Computed values

When ZnSiS3 in R-3 is calculated with HSE06+D3, the volume per atom is 18 Å^3/atom.

We ran EAM (force field) on MgZrCu4 in No. 216 and found that its volume per atom is 15 Å^3/atom.

We ran r2SCAN on Cu2Al2S2TeSe in No. 1 and found that its volume per atom is 21 Å^3/atom.

When CuF3 in No. 167 (+2.4% (10-10) biaxial strain) is calculated with HSE06, the volume per atom is 12 Å^3/atom.